According to transition-state theory on rev-vdW-DF2//r2SCAN+rVV10, bis(cyclopentadienyl)ruthenium adsorbed on a full inhibitor layer of trimethoxy(propyl)silane (bound by Si(nPr)(OMe)3 → SiC5H13O2* + CH3O*; 1.7 per nm²) on bare TiN(100) (1.78 nm² cell, gas at 10 Pa) (remark: not checked against measurements; with estimated vibrations) has a log10 θeq of the intact molecule at 250 °C, neglecting reactions of -9.7.